formula, symmetry, case, theory, remark, result
AgPO3, "P21/c, No. 14", lithium interstitial, DD-RSH-CAM, further charges may be stable, (+/0) defect level above the top of the valence band 5.44 eV; (+/0) defect level below the bottom of the conduction band 0.55 eV
BiInTeS2, P21/m, F on Te's site, hybrid DFT (HSE06), -, (+/−) defect level above the top of the valence band 1.31 eV; (+/−) defect level below the bottom of the conduction band 0.30 eV
HoTe3, Cmcm, -, r2SCAN+rVV10, -, interlayer d-spacing of the bulk 12.78 Å; minimum interlayer atom–atom distance 4.31 Å
A-type Y2O3, -, magnesium replacing yttrium, r2SCAN with HSE06 band edges, further charges may be stable, (0/−) defect level above the top of the valence band 1.01 eV; (0/−) defect level below the bottom of the conduction band 4.73 eV